## Tl3(CO3)F (P6_3/m)
DFT (r2SCAN) results
E_form: -1.39 eV per atom

## SrNb5O8 (P4/m)
DFT (r2SCAN) results
E_form: -2.69 eV per atom

## Sb4Se3 (R-3m)
r2SCAN+rVV10 results
E_form: -0.18 eV per atom

## Ca4ZnO5 (I4)
DFT (r2SCAN) results
E_form: -2.84 eV per atom

## Cs2LiPO4 (Cmc2_1)
DFT (r2SCAN) results
E_form: -2.45 eV per atom

## Y(SeO3)F (P2_1/c)
DFT (r2SCAN) results
E_form: -2.58 eV per atom

## In2(CN2)3 (R-3c)
DFT (r2SCAN) results
E_form: -0.04 eV per atom

## CrVAsO6 (P4_2nm)
r2SCAN+U results
E_form: -2.06 eV per atom

## BaLaCuTe2Se (Cmcm)
r2SCAN+rVV10 results
E_form: -1.64 eV per atom

## Ba3SrSb2O9 (P-1)
DFT (r2SCAN) results
E_form: -2.54 eV per atom

## Ba3V2Se8 (R-3m)
r2SCAN+rVV10 results
E_form: -1.51 eV per atom

## Y2O2(CO3) (Cmcm)
DFT (r2SCAN) results
E_form: -3.06 eV per atom